GGA-PBEsol run on TiSbP3 (Pm) finished: transverse wave speed cT in a polycrystalline solid = 2.905 km s⁻¹, Debye temperature from elastic wave velocities = 367.9 K
GGA-PBEsol run on cubic Pd-Au-In compound PdAuIn2 (Fm-3m) finished: compression modulus = 116 GPa
GGA-PBEsol run on GdLa2O3, (10-10) film, about 9 Å thick (on the ordered crystal's own axes) finished: E_vac − EF = 3.0 eV
HSE run on tetragonal Nb-Mn-Ru compound Nb5Mn4Ru (110) (P4/mmm), 8.6 Å slab (remark: doubtful: it includes the strain energy of another functional's geometry) finished: γ_surf = 3.1 J/m²